When the (101) LaCoAs$_{2}$ surface (space group P4/nmm, no. 129) (film 10.9 angstroms in thickness) is calculated with PBEsol, the surface formation energy is 1.0 J/m2.
When Mo$_{5}$Ag (space group C2/m, no. 12) is calculated with r²SCAN+SOC, the electronic density of states near the Fermi level (within about 0.2 eV) is 0.575 states/eV per atom.
We ran PBEsol on an Al$_{\mathrm{Cu}}^{×}$ center in AlCu$_2$Te$_4$Zn (space group I-42m, #121) (32-atom cell, μ$_i$ = μ$_i$(pure element)) and found that its E$_{form}$ is -1.1 eV.
We ran PET-OMat-S (machine-learned potential) on GdSc$_{3}$Cu$_{16}$Ga$_{4}$ (space group P$\bar{4}$3m, no. 215) and found that its volume per atom is 14 Å3/atom.
When the (001) Zr$_{5}$S$_{2}$ surface (space group C2/c, no. 15) (film 9.6 angstroms in thickness) is calculated with PBEsol, the WF is 3.5 eV.
We ran rVV10 on the neutral Se vacancy (site 3 of 5) in Ga$_{8}$Te$_{3}$Se$_{5}$ (space group Cm, no. 8) (32-atom simulation cell, with respect to the elemental phases) and found that its E$_{form}$ is 2.8 eV.
When a neutral H interstitial in Ba2AuP (space group R-3m) (28-atom cell, from the pure elements) is calculated with PET-OMat-S (machine-learned potential), the E$_{form}$ is -0.2 eV.
We ran r²SCAN on In$_{4}$GaAl$_{3}$P$_{8}$ (space group Pm, no. 6) and found that its cell parameter a is 6.964 angstrom, its lattice constant b is 4.021 angstrom and its unit-cell edge length c is 13.37 angstrom.
When the (10$\bar{1}$0) KBiS$_{2}$ surface (space group P$\bar{3}$m1, no. 164) (film 10.5 angstroms in thickness) is calculated with LAK, the EA is 3.1 eV.
We ran HSEsol on AcHO$_{2}$ (space group P2$_{1}$/m, no. 11) (remark: doubtful) and found that its harmonic mean of the directional hole effective masses is 3.486 m_e.
We ran r²SCAN on Se at the Te position in Sc$_{2}$Pd$_{9}$Te (space group P4/mmm, no. 123) (1 of 4 replaced) and found that its electronic density of states near the Fermi level (within about 0.4 eV) is 0.541 states/eV per atom.
We ran r²SCAN+SOC on the (11$\bar{2}$0) RhPd surface (space group P3m1, no. 156) (film 6.8 angstroms in thickness) (remark: doubtful: it includes the strain energy of another functional's geometry) and found that its surface formation energy is 2.1 J/m2.
We ran PBEsol on the (11$\bar{2}$0) V$_{2}$AlN surface (space group R$\bar{3}$m, no. 166) (film 5.7 angstroms in thickness) and found that its surface formation energy is 2.4 J/m2.
When Ca$_{2}$Pd$_{4}$SnGe$_{3}$ (space group C222, no. 21) is calculated with PBEsol, the electronic density of states near the Fermi level (within about 0.4 eV) is 0.464 states/eV per atom.
When Mg at the Sc position (site 2 of 3) in Sc$_{5}$Si$_{6}$ (space group P2/m, no. 10) (1 of 20 replaced) is calculated with SevenNet-l3i5 (machine-learned potential), the ΔE$_{sub}$ is 1.7 eV.
When Rh at the Ir position in LaCuIrGe$_{2}$ (space group I$\bar{4}$m2, no. 119) (1 of 5 replaced) is calculated with r²SCAN+rVV10, the electronic density of states near the Fermi level (within about 0.4 eV) is 0.604 states/eV per atom.
We ran r²SCAN on Rh at the Co position in HfIrCoIn (space group F$\bar{4}$3m, no. 216) (1 of 8 replaced) and found that its electronic density of states near the Fermi level (within about 0.4 eV) is 0.295 states/eV per atom, its spin polarization near the Fermi level is 62.36 %, its net spin magnetization integrated over the cell is 8.325 μ_B and its max. atomic spin moment m$_{s}$ is 1.556 μ_B.
When SrCu$_{4}$As$_{2}$ (space group P4$_{2}$/mnm, no. 136) is calculated with r²SCAN, the electronic density of states near the Fermi level (within about 0.4 eV) is 0.225 states/eV per atom.
We ran HSE12 on Mg5BeNiO8 (space group Immm) and found that its volume per atom is 9 Å3/atom.
When the neutral H vacancy in H$_{6}$Cu$_{3}$ZnO$_{6}$Cl$_{2}$ (space group P$\bar{3}$m1, no. 164) (supercell of 36 atoms) is calculated with B3LYP, the calculated energy separation between the highest filled and lowest empty states is 1.506 eV, the net spin magnetization integrated over the cell is 5 μ_B and the max. atomic spin moment m$_{s}$ is 0.744 μ_B.
When a freestanding sheet of BiSbSTe$_{2}$ (space group Cm, no. 8) (1-layer slab) is calculated with PET-OMAD-S+D3(BJ) (machine-learned potential), the cleavage energy is 0.7 J/m2.
We ran r²SCAN+D3(BJ) on Te substituting for Se (next to 2 Pt and 1 Zr) in HfZr2PtSe8 (space group P2/m) (1 in 16) and found that its ΔE$_{sub}$ is 0.4 eV.
When the (100) IrRhCo$_{2}$ surface (space group I$\bar{4}$m2, no. 119) (film 7.2 angstroms in thickness) is calculated with HSEsol, the calculated bandgap is 0.0 eV.
When Co$_{2}$Pt$_{4}$CuAl (space group Cm, no. 8) is calculated with PET-OMat-S (machine-learned potential), the formation energy per atom is -0.2 eV atom⁻¹.
We ran HSE06 on S at the B position in YRh$_{4}$B$_{4}$ (space group P4$_{2}$/nmc, no. 137) (1 of 16 replaced) and found that its ΔE$_{sub}$ is 0.7 eV.
When the (11$\bar{2}$0) Zn$_{2}$STe surface (space group R3m, no. 160) (film 6.1 angstroms in thickness) is calculated with LDA, the EA is 4.0 eV.
We ran WC on CuSiP$_{2}$ (space group I$\bar{4}$2d, no. 122) and found that its calculated bandgap is 0.0 eV.
We ran r²SCAN+rVV10 on MnPtSe$_{4}$ (space group C2/m, no. 12) (remark: not the ground state) and found that its calculated bandgap is 0.0 eV.
When the (001) La$_{2}$GaN$_{3}$ surface (space group C2/c, no. 15) (film 5.9 angstroms in thickness) is calculated with PBEsol, the ionization energy is 3.9 eV.
When the (110) surface of Mg2ScZn (space group P4mm) (4.4 Å film) is calculated with r²SCAN, the WF is 3.5 eV.
We ran r²SCAN on the (0001) surface of NiCu2 (space group P-3m1) (12.2 Å film) (remark: doubtful) and found that its WF is 4.9 eV.
When Hg at the Al position (site 2 of 2) in defect chalcopyrite ZnAl$_{2}$Te$_{4}$ (1 of 10 replaced) is calculated with r²SCAN, the ΔE$_{sub}$ is 1.8 eV.